## Pt4BaGe12 (Im-3, cubic), Al replacing Ge, dopant: Al, 4.17%
r²SCAN results
density of states within about 0.4 eV of the Fermi level: 0.464 states/eV per atom

## In3Hf10Sb3 (P-62m, hexagonal), Zn replacing In, on 1 of 6 sublattice sites
r²SCAN results
density of states within about 0.4 eV of the Fermi level: 0.559 states/eV per atom

## Sn5Mg (P-62m, hexagonal), neutral Sn on the Mg site, 36-atom host supercell
r²SCAN results
remark: doubtful
density of states within about 0.4 eV of the Fermi level: 0.473 states/eV per atom

## hcp Ag
HSE results
density of states within about 0.4 eV of the Fermi level: 0.252 states/eV per atom

## L12 Pd3V, Y replacing Pd, on 1 of 24 sublattice sites
GGA-PBEsol results
density of states within about 0.4 eV of the Fermi level: 1.030 states/eV per atom
spin polarisation near the Fermi level: 71.37 %
largest spin moment on one atom: 1.574 μB

## PbO2 (Pnma, orthorhombic)
r2SCAN+SOC results
remark: doubtful: the average over energy may be far from the value at the Fermi level itself, and can even change the other way
density of states within about 0.4 eV of the Fermi level: 0.540 states/eV per atom

## Cs4O5At (I4, tetragonal)
LDA results
remark: doubtful: the average over energy may be far from the value at the Fermi level itself, and can even change the other way
density of states within about 0.4 eV of the Fermi level: 0.292 states/eV per atom

## Rh4SiP (R-3m), S substituting for P, 1 in 4
GGA-PBEsol results
density of states within about 0.4 eV of the Fermi level: 0.504 states/eV per atom